{"formula": "bare α-quartz SiO2(0001), closed by siloxane bridges", "case": "reaction GaMe3 → GaMe2* + Me* (dissociative adsorption), 1.44 nm² cell", "xc": "HSE06-D3(BJ)//r2SCAN+rVV10", "remark": "r2SCAN+rVV10 missed its lab check on barriers; another bond may react more easily; may be largely strain", "activation barrier for the reverse reaction [eV]": 0.24}